At the GGA-PBE level, a Sb-on-Se substitution in Ge1 S1 Se1 in Cc (Sb doping level: 8.33%) shows a total spin moment m_s of the cell of 1 μ_B and a highest spin magnetic moment among all atomic sites of 0.253 μ_B.
According to PET-MAD-S 1.6 (machine-learned potential), Al3 As3 Ga2 In1 P3 in Cm has a G_H of 40.25 GPa, a VRH Young's modulus of 101.3 GPa, a Γ-point frequency of the computational cell's topmost phonon branch of 413.4 1/cm, a mixing energy relative to AlGaPAs and AlInPAs in the R3m structure of -3.053 meV per atom, an isotropic Poisson ratio (VRH) of 0.258 and an empirically predicted hardness H_V of 6.078 GPa.
At the GGA-PBEsol level, the (010) surface of BiSb3Te6 in Cm (6.4 Å film) shows a WF of 4.6 eV.
At the HSE06@PBE level, a (001) slab of elemental silicon (slab thickness 16.3 Å, H-passivated) shows a computed E_g of 1.5 eV. In the lab, bulk Si (diamond structure, Fd-3m) shows a band gap of 1.12 eV.
At the rSCAN level, a neutral C-site vacancy in tetragonal yttrium dicarbide (24-atom supercell) shows a mean density of states in a window of roughly ±0.4 eV centred on E_F of 0.235 states/eV per atom.
At the r²SCAN level, a neutral interstitial O atom in Lu1 Si1 Ti1 in P4/nmm (24-atom supercell) shows a maximum change in position of a host atom of 0.234 Å.
According to r²SCAN, a (100) slab of Cu5 Pt1 in C2/m (t_film = 12.9 Å) has a surface formation energy of 1.5 J/m².
At the PET-OMAD-S (machine-learned potential) level, Ge4 S1 Se3 in Pm (remark: doubtful: it includes the strain energy of another functional's geometry) shows a formation enthalpy of -0.2 eV per atom.